First-principles data

compound, space group, case, functional, result
K2Na2OSe, P4mm, -, DFT-r2SCAN, lattice parameter along the a axis 4.361 Å; lattice constant c 7.063 Å; density 2.710 g/cm³; average nearest-neighbor distance 2.703 Å; minimum distance from Na to its nearest neighbors 2.493 Å; longest Na–X distance (X = first-shell neighbor) 2.493 Å
Cd2TiSe2S2, Fmm2, -, DFT-r2SCAN, lattice parameter along the a axis 8.304 Å; b 8.539 Å; lattice constant c 10.85 Å; density 4.270 g/cm³; average nearest-neighbor distance 2.386 Å
BaMg2N2, P-3m1, -, DFT-r2SCAN, lattice parameter along the a axis 3.674 Å; lattice constant c 6.699 Å; density 4.538 g/cm³; average nearest-neighbor distance 2.334 Å; minimum distance from Mg to its nearest neighbors 2.193 Å; longest Mg–X distance (X = first-shell neighbor) 2.196 Å
Ag5Sn, C2, -1% (100) biaxial strain, DFT-r2SCAN, lattice parameter along the a axis 8.963 Å; b 5.053 Å; lattice constant c 5.625 Å; density 10.06 g/cm³; average nearest-neighbor distance 2.918 Å; minimum distance from Sn to its nearest neighbors 2.928 Å